Calculated properties

rev-vdW-DF2//r2SCAN+rVV10 gives the removal of one surface atom as GeCl(g) on initially clean Ge(100)-p(2×2) with buckled dimers after adsorption of 3.1 Cl atoms per nm² (surface area of 1.28 nm² per cell) (remark: not checked against measurements; an upper bound) a removal energy (at the easiest site found, with any ligands taken from the surface) of 3.74 eV.